First-principles data

Q: What does LDA on r2SCAN+rVV10 geometries give for a freestanding (101)-oriented HfO₂ thin film 8 cation layers thick, cut from the ferroelectric orthorhombic Pca2_1 phase (polar axis c, with 1 × (O²⁻ added on the positive face and O²⁻ taken off on the negative face) per 36 Å² cell) (remark: not checked against measurements)?
A: The energy of the crystal that it was cut from relative to the bulk monoclinic (P21/c) phase is 48.6 meV per cation and the vacuum level at the polarization's positive face minus that at its negative face is 1.20 eV.

Task: estimate the one-shot HSE06 on r2SCAN+rVV10 orbitals and geometries result for a freestanding (001)-oriented ZrO₂ thin film 6 cation layers thick, cut from the ferroelectric orthorhombic Pca2_1 phase (polar axis: c, cell area: 27 Å², H₂O uptake: 2 per face per cell, face labels: as-cut polarization) (remark: not checked against measurements).
Answer: energy of the crystal that it was cut from relative to the bulk monoclinic (P21/c) phase 62.4 meV per cation

Task: estimate the one-shot HSE06 on r2SCAN+rVV10 orbitals and geometries result for a free-standing (001) film of 2 cation layers cut from polar orthorhombic (Pca21) Hf0.5Zr0.5O2 (polar axis c, Hf and Zr in alternate planes, with 1 × (F⁻ added on the positive face and O replaced by F on the negative face) per 26 Å² cell) (remark: not checked against measurements).
Answer: energy of the crystal that it was cut from relative to the bulk monoclinic (P21/c) phase 66.7 meV per cation